Computed values

We ran derived from DFT (r2SCAN) on LiN2O6Rb [Pc] (start: r²SCAN) and found that its band gap of the r2SCAN run from which G0W0 starts is 3.84 eV.
When B2FeO6V [R-3] (start: r²SCAN) is calculated with DFT (r2SCAN), the band gap of the r2SCAN run from which G0W0 starts is 0.34 eV.
When Cs8Pb3S4Sn2 [P1] (start: r²SCAN) is calculated with derived from DFT (r2SCAN), the band gap of the r2SCAN run from which G0W0 starts is 1.06 eV.
When strontium vanadate fluoride [P6_3/m] is calculated with derived from DFT (r2SCAN), the band gap of the r2SCAN run from which G0W0 starts is 4.54 eV.
When BaO9S3 [Imm2] is calculated with derived from DFT (r2SCAN), the band gap of the r2SCAN run from which G0W0 starts is 2.60 eV.
When Li3MoO5 [R-3m] is calculated with derived from DFT (r2SCAN), the band gap of the r2SCAN run from which G0W0 starts is 2.31 eV.
We ran DFT (r2SCAN) on FeIrLa2O6 [P2_1/c] (start: r²SCAN) and found that its band gap of the r2SCAN run from which G0W0 starts is 0.90 eV.
When GeK10MgS20Sc8 [P2/m] (start: r²SCAN) is calculated with derived from DFT (r2SCAN), the band gap of the r2SCAN run from which G0W0 starts is 0.98 eV.
We ran DFT (r2SCAN) on vanadium(II) oxide [Pmmn] (start: r²SCAN) and found that its band gap of the r2SCAN run from which G0W0 starts is 1.54 eV.
We ran derived from DFT (r2SCAN) on germanium(IV) oxide [C2/m] and found that its band gap of the r2SCAN run from which G0W0 starts is 2.91 eV.
When Rb2K2TiSiF12 [R-3m] is calculated with derived from DFT (r2SCAN), the band gap of the r2SCAN run from which G0W0 starts is 5.40 eV.
We ran derived from DFT (r2SCAN) on Al3Mg3N5 [Pc] and found that its band gap of the r2SCAN run from which G0W0 starts is 2.86 eV.